Simulation summary

1. GeSe3 (space group P21/m), +1.6% biaxial strain in the (001) plane: LAK computed lowest direct band-gap energy E_dir 0.456 eV
2. AlCdH5 (space group Immm): HSE12 computed lowest direct band-gap energy E_dir 2.128 eV
3. SnBa3O5 (space group P-43m): GW (G₀W₀@HSE06) computed lowest direct band-gap energy E_dir 3.205 eV
4. LiAgIn2Se4 (space group I-4): HSE06 computed lowest direct band-gap energy E_dir 1.800 eV, directional harmonic mean hole mass ⟨1/mh*⟩⁻¹ 0.491 m_0